With r²SCAN+rVV10, we obtain for polar orthorhombic (Pca21) ZrO2 with La on 12.5% of the cation sites and compensating vacancies on 3.12% of the O sites, with the dopants clustered on neighbouring sites (stress-free, Zr28La4O62 cell) (remark: the polar phase is strongly distorted) a mean Bader charge of La of 2.14 e, a mean Bader charge of Zr of 2.68 e and a mean Bader charge of O of -1.35 e.
With r²SCAN+rVV10, we obtain for orthorhombic antipolar Hf0.5Zr0.5O2 (space group No. 61, Pbca) containing lanthanum on 6.25% of its cation sites and charge-balancing oxygen vacancies on 1.56% of its O sites (polar-phase (001) in-plane lattice, ε∥ = -1%, this phase in its lowest-energy epitaxial orientation, single quasirandom Hf15Zr15La2O63 supercell) a mean Bader charge of La of 2.13 e, a mean Bader charge of Hf of 2.73 e, a mean Bader charge of Zr of 2.68 e and a mean Bader charge of O of -1.35 e.
Calculations on tetragonal (P42/nmc) ZrO2 with La on 12.5% of the cation sites, Ce on 6.25% of the cation sites and compensating vacancies on 3.12% of the O sites (stress-free, one quasi-random Zr26La4Ce2O62 cell) with r²SCAN+rVV10 (remark: the tetragonal cell is distorted, and is tetragonal only on average) yield a mean Bader charge of La of 2.16 e, a mean Bader charge of Zr of 2.69 e, a mean Bader charge of Ce of 2.41 e and a mean Bader charge of O of -1.34 e.
With r²SCAN+rVV10, we obtain for (La, Gd)-codoped HfO2 in the antipolar Pbca structure (6.25% and 6.25% cation substitution, respectively, with compensating vacancies at 3.12% of O sites) (zero stress, one Hf28La2Gd2O62 special quasirandom structure (SQS)) a mean Bader charge of La of 2.15 e, a mean Bader charge of Hf of 2.72 e, a mean Bader charge of Gd of 2.21 e and a mean Bader charge of O of -1.37 e.
Calculations on orthorhombic Pca2_1 Hf0.5Zr0.5O2 with La and Ti on 6.25% and 3.12% of the cation sites and compensating V_O on 1.56% of the O sites (zero stress, one Zr15Hf14La2TiO63 special quasirandom structure (SQS)) with r²SCAN+rVV10 yield a mean Bader charge of La of 2.13 e, a mean Bader charge of Hf of 2.72 e, a mean Bader charge of Zr of 2.69 e, a mean Bader charge of Ti of 2.34 e and a mean Bader charge of O of -1.35 e.
With r²SCAN+rVV10, we obtain for (La,Ge):Hf0.5Zr0.5O2, tetragonal P42/nmc, 6.25% La plus 3.12% Ge cation-site substitution with compensating vacancies on 1.56% of O sites (zero stress, one Zr15Hf14La2GeO63 special quasirandom structure (SQS)) a mean Bader charge of La of 2.16 e, a mean Bader charge of Hf of 2.73 e, a mean Bader charge of Zr of 2.69 e, a mean Bader charge of Ge of 2.50 e and a mean Bader charge of O of -1.36 e.
With r²SCAN+rVV10, we obtain for antipolar orthorhombic (Pbca) Hf0.5Zr0.5O2 with La on 6.25% of the cation sites and compensating vacancies on 1.56% of the O sites (stress-free, one quasi-random Hf15Zr15La2O63 cell) a mean Bader charge of La of 2.14 e, a mean Bader charge of Hf of 2.73 e, a mean Bader charge of Zr of 2.68 e and a mean Bader charge of O of -1.36 e.
Calculations on polar orthorhombic (Pca21) Hf0.5Zr0.5O2 with La on 12.5% of the cation sites and F on 6.25% of the anion sites (stress-free, one quasi-random Hf14Zr14La4O60F4 cell) with r²SCAN+rVV10 yield a mean Bader charge of La of 2.17 e, a mean Bader charge of Hf of 2.73 e, a mean Bader charge of Zr of 2.69 e, a mean Bader charge of O of -1.35 e and a mean Bader charge of F of -0.81 e.
Calculations on ZrO2 with the monoclinic P21/c structure, La acceptors on 18.8% of the cation sublattice, O-site vacancies (4.69%) providing charge compensation (zero stress, one Zr26La6O61 special quasirandom structure (SQS)) with r²SCAN+rVV10 yield a mean Bader charge of La of 2.14 e, a mean Bader charge of Zr of 2.66 e and a mean Bader charge of O of -1.35 e.
With r²SCAN+rVV10, we obtain for polar orthorhombic (Pca21) ZrO2 with La on 6.25% of the cation sites and Ta on 6.25% of the cation sites ((001) film at 0% biaxial strain, one quasi-random Zr28La2Ta2O64 cell) a mean Bader charge of La of 2.15 e, a mean Bader charge of Zr of 2.69 e, a mean Bader charge of Ta of 3.03 e and a mean Bader charge of O of -1.34 e.
With r²SCAN+rVV10, we obtain for La-doped polar orthorhombic ZrO2 (Pca2₁) with La on 6.25% of cation sites and charge-compensating vacancies on 1.56% of O sites ((001) film, equibiaxial strain 0%, one SQS realization, cell contents Zr30La2O63) a mean Bader charge of La of 2.14 e, a mean Bader charge of Zr of 2.68 e and a mean Bader charge of O of -1.35 e.
Calculations on (La,Al):HfO2, tetragonal P42/nmc, 6.25% La plus 6.25% Al cation-site substitution with compensating vacancies on 3.12% of O sites (zero stress, one Hf28La2Al2O62 special quasirandom structure (SQS)) with r²SCAN+rVV10 (remark: the tetragonal cell is distorted, and is tetragonal only on average) yield a mean Bader charge of La of 2.16 e, a mean Bader charge of Hf of 2.73 e, a mean Bader charge of Al of 2.58 e and a mean Bader charge of O of -1.38 e.
With r²SCAN+rVV10, we obtain for monoclinic (P21/c) Hf0.5Zr0.5O2 with La on 12.5% and Si on 6.25% of cation sites and compensating vacancies on 3.12% of O sites (zero stress, one Hf13Zr13La4Si2O62 special quasirandom structure (SQS)) a mean Bader charge of La of 2.15 e, a mean Bader charge of Hf of 2.70 e, a mean Bader charge of Zr of 2.68 e, a mean Bader charge of Si of 3.30 e and a mean Bader charge of O of -1.37 e.
With r²SCAN+rVV10, we obtain for La-doped tetragonal (P42/nmc) HfO2 with La on 6.25% of cation sites and compensating vacancies on 1.56% of O sites (polar-phase (111) in-plane lattice, ε∥ = 0%, this phase in its lowest-energy epitaxial orientation, single quasirandom Hf30La2O63 supercell) (remark: the tetragonal cell is distorted, and is tetragonal only on average) a mean Bader charge of La of 2.15 e, a mean Bader charge of Hf of 2.73 e and a mean Bader charge of O of -1.37 e.
With r²SCAN+rVV10, we obtain for monoclinic (P21/c) ZrO2 with La on 3.12% and Gd on 3.12% of cation sites and compensating vacancies on 1.56% of O sites (zero stress, one Zr30LaGdO63 special quasirandom structure (SQS)) a mean Bader charge of La of 2.13 e, a mean Bader charge of Zr of 2.68 e, a mean Bader charge of Gd of 2.20 e and a mean Bader charge of O of -1.34 e.
Calculations on P21/c HfO2 with 6.25% of the cations replaced by La and 3.12% by W (zero stress, one Hf29La2WO64 special quasirandom structure (SQS)) with r²SCAN+rVV10 yield a mean Bader charge of La of 2.14 e, a mean Bader charge of Hf of 2.72 e, a mean Bader charge of W of 3.12 e and a mean Bader charge of O of -1.35 e.
Calculations on monoclinic (P21/c) Hf0.5Zr0.5O2 with La on 12.5% of the cation sites and compensating vacancies on 3.12% of the O sites (clamped to the polar phase's (111) plane at +2% biaxial strain, in its own lowest orientation, one quasi-random Hf14Zr14La4O62 cell) with r²SCAN+rVV10 yield a mean Bader charge of La of 2.15 e, a mean Bader charge of Hf of 2.71 e, a mean Bader charge of Zr of 2.67 e and a mean Bader charge of O of -1.35 e.
With r²SCAN+rVV10, we obtain for polar orthorhombic (Pca21) HfO2 with La on 6.25% of the cation sites, Ce on 3.12% of the cation sites and compensating vacancies on 1.56% of the O sites (stress-free, one quasi-random Hf29La2CeO63 cell) a mean Bader charge of La of 2.13 e, a mean Bader charge of Hf of 2.73 e, a mean Bader charge of Ce of 2.42 e and a mean Bader charge of O of -1.36 e.
Calculations on (La, Sc)-codoped Hf0.5Zr0.5O2 in the antipolar Pbca structure (3.12% and 3.12% cation substitution, respectively, with compensating vacancies at 1.56% of O sites) (zero stress, one Hf15Zr15LaScO63 special quasirandom structure (SQS)) with r²SCAN+rVV10 yield a mean Bader charge of La of 2.12 e, a mean Bader charge of Hf of 2.72 e, a mean Bader charge of Zr of 2.69 e, a mean Bader charge of Sc of 2.14 e and a mean Bader charge of O of -1.36 e.
Calculations on orthorhombic Pca2_1 ZrO2 with La and Gd on 6.25% and 6.25% of the cation sites and compensating V_O on 3.12% of the O sites (zero stress, one Zr28La2Gd2O62 special quasirandom structure (SQS)) with r²SCAN+rVV10 (remark: the polar phase is strongly distorted) yield a mean Bader charge of La of 2.15 e, a mean Bader charge of Zr of 2.68 e, a mean Bader charge of Gd of 2.21 e and a mean Bader charge of O of -1.35 e.
With r²SCAN+rVV10, we obtain for polar orthorhombic (Pca21) HfO2 with La on 12.5% of the cation sites and W on 6.25% of the cation sites (zero stress, one Hf26La4W2O64 special quasirandom structure (SQS)) a mean Bader charge of La of 2.15 e, a mean Bader charge of Hf of 2.73 e, a mean Bader charge of W of 3.11 e and a mean Bader charge of O of -1.34 e.
Calculations on monoclinic (P21/c) ZrO2 with La on 3.12% and Al on 3.12% of cation sites and compensating vacancies on 1.56% of O sites (zero stress, one Zr30LaAlO63 special quasirandom structure (SQS)) with r²SCAN+rVV10 yield a mean Bader charge of La of 2.13 e, a mean Bader charge of Zr of 2.68 e, a mean Bader charge of Al of 2.60 e and a mean Bader charge of O of -1.35 e.
With r²SCAN+rVV10, we obtain for monoclinic (P21/c) ZrO2 with La on 12.5% and Ge on 6.25% of cation sites and compensating vacancies on 3.12% of O sites (zero stress, one Zr26La4Ge2O62 special quasirandom structure (SQS)) a mean Bader charge of La of 2.15 e, a mean Bader charge of Zr of 2.67 e, a mean Bader charge of Ge of 2.49 e and a mean Bader charge of O of -1.34 e.
Calculations on the tetragonal polymorph of HfO2 (P42/nmc) with 6.25% of its cation sites taken by La and 6.25% by Ta (zero stress, one Hf28La2Ta2O64 special quasirandom structure (SQS)) with r²SCAN+rVV10 (remark: the tetragonal cell is distorted, and is tetragonal only on average) yield a mean Bader charge of La of 2.15 e, a mean Bader charge of Hf of 2.73 e, a mean Bader charge of Ta of 3.02 e and a mean Bader charge of O of -1.36 e.